Calculated properties

| Compound | Space group | experiment | Theory | ΔH_f [eV atom⁻¹] |
|---|---|---|---|---|
| C4H4ClN3 | P2_1/c | - | r2SCAN+rVV10 | -0.11 |
| Nb2 Si1 | I4/mcm | - | r²SCAN | -0.63 |
| La3 O7 Pu1 | Cmcm | - | r2SCAN+U | -3.65 |
| H6 K2 Li1 Mn1 | P-3m1 | - | r²SCAN | -0.29 |
| Li2 S6 U1 V2 | C2/m | - | r²SCAN | -1.51 |
| C16H17ClO4 | P-1 | - | r2SCAN+rVV10 | -0.21 |
| Ce1 Li2 Na2 O4 | C2/m | - | r²SCAN | -2.41 |
| I4 Pd1 Sn1 | C2/c | - | r2SCAN+rVV10 | -0.37 |
| C11H14ClNOS | P2_1 | - | r2SCAN+rVV10 | -0.13 |
| Al1 Ti3 | Pmmn | Al1 Ti3 (P63/mmc): formation enthalpy -101.2 kJ/mol (from fcc Al and alpha-Ti) | r²SCAN | -0.28 |
| SrRh12Si6 | R-3m | - | r²SCAN | -0.76 |
| Mn2 Na1 O8 Rb3 | P-3m1 | - | r2SCAN+U | -1.67 |
| BaGd2Se4 | Pnma | - | r2SCAN+rVV10 | -2.28 |
| Ba6 Cl2 Eu1 F12 | P-6 | - | r²SCAN | -4.00 |
| As1 Mg3 P1 | P2_1/m | - | r2SCAN+rVV10 | -0.70 |
| Mo2 S1 Te3 | P3m1 | - | r2SCAN+rVV10 | -0.43 |
| Mn2 Rh1 V3 | P4/mmm | - | r²SCAN | -0.25 |
| B4 Co4 Lu1 | P4_2/nmc | - | r²SCAN | -0.44 |
| Mn1 P1 Ti1 | P-62m | - | r²SCAN | -1.03 |
| Ac2 O6 Pu1 Rb3 | C2/m | - | r²SCAN | -2.71 |
| K3LiV2F9 | C2/m | - | r2SCAN+U | -3.16 |
| La5Ru3In2 | I213 | - | r²SCAN | -0.46 |
| C5H10ClNO | P212121 | - | r2SCAN+rVV10 | -0.34 |
| Au6 Si1 Sn1 Sr2 | Pmmn | - | r²SCAN | -0.54 |
| Pd8 Pt1 V2 | C2/m | - | r²SCAN | -0.22 |
| Rb2AgMnBr5 | Cmc21 | - | r2SCAN+U+rVV10 | -1.39 |
| Ce3 N8 Pu1 Sr4 | R-3m | - | r²SCAN | -1.38 |
| S4 Se2 Ta3 | P3m1 | - | r2SCAN+rVV10 | -1.10 |
| Sc2Zn7 | Cmcm | - | r²SCAN | -0.33 |
| La2 Pt1 Rh1 Zn4 | Amm2 | - | r²SCAN | -0.68 |
| Cu1 Ge1 Sc2 | P2_1/m | - | r²SCAN | -0.62 |
| Co1 Cu1 O12 V4 | P1 | - | r2SCAN+U | -2.05 |